formula; method; remark; result
Ni adatom on Ni(1 ML)/Cu(100), pseudomorphic; RPBE; "not checked against measurements; the added element's arrangement is assumed"; "hopping diffusion barrier in the easiest direction 0.888 eV; barrier for exchange with a surface atom 0.383 eV"
a single Cu adatom on Mo(110) with Bi in a quarter of its top layer; r2SCAN+rVV10; "not checked against measurements; the added element's arrangement is assumed"; "hopping diffusion barrier in the easiest direction 0.773 eV; barrier for exchange with a surface atom 1.194 eV"
single Ru adatom on W(110) with In in a quarter of its top layer; RPBE; "not checked against measurements; the added element's arrangement is assumed"; "hopping diffusion barrier in the easiest direction 1.700 eV; barrier for exchange with a surface atom 1.870 eV"
single Mo adatom on Ta(110) with Sn in a quarter of its top layer; PBEsol; "not checked against measurements; the added element's arrangement is assumed"; "hopping diffusion barrier in the easiest direction 1.621 eV; barrier for exchange with a surface atom 0.924 eV"
single fluorine atom on the (0001) face of ruthenium; RPBE; the same calculation in r2SCAN+rVV10 missed its lab check on barriers; hopping diffusion barrier in the easiest direction 0.070 eV